DFT results

Within r2SCAN, Cu3ZnAl2 in P4/mmm (remark: metallic, and in good metals electrons carry most of the heat) is found to have a ratio of bulk modulus to shear modulus of 2.72, a speed of sound (longitudinal) of 5.51 km/s, a shear wave velocity of 2.74 km/s, a mean sound velocity v_m of 3.07 km/s, a Debye temp. of 392 K and a minimal lattice thermal conductivity (k_min) of 1.1 W/(m K).

AcPaNi2Si2 in P-3m1 was studied in r2SCAN, where its reflectivity (450 nm) equals 43 %, its reflectivity (550 nm) equals 51 %, its reflectivity (633 nm) equals 54 % and its reflectivity (650 nm) equals 55 %.

tetragonal NaCa2SbO in P4/mmm, no. 123 was studied in r2SCAN, where its energy separation between the two highest valence bands equals 0.00 eV.

monoclinic Sc3SiTe2 in C2/m, no. 12 was studied in r2SCAN, where its width of the hyperbolic region equals 0.04 eV and its mean imaginary dielectric constant ε₂ due to interband transitions at wavelengths of 800 to 2500 nm equals 5.3.

monoclinic Li2MgUTe4 in P2/m, no. 10 was studied in r2SCAN+rVV10, where its magnitude of the spin contribution to the uranium magnetic moment in the presence of SOC equals 2.05 Bohr magnetons.

KZnNpSe3 in Cmcm was studied in r2SCAN+rVV10 shifted to the HSE06 gap, where its calculated absorption threshold measured from the band-gap energy equals 0.16 eV, its lowest photon energy with direct absorption coefficient α_dir ≥ 10 μm⁻¹ equals 2.26 eV and its ideal solar cell efficiency η (thickness L = 0.5 μm, direct absorption) equals 24.4 %.

CaPb2UO6 in P21/c was studied in r2SCAN, where its d_NN(U–O) equals 2.01 angstrom, its d_NN(Ca–O) equals 2.33 angstrom and its d_NN(Pb–O) equals 2.38 angstrom.

tetragonal Li2HgI4 in I-42m, no. 121 was studied in r2SCAN+rVV10, where its enthalpy of formation equals -0.9 eV/atom.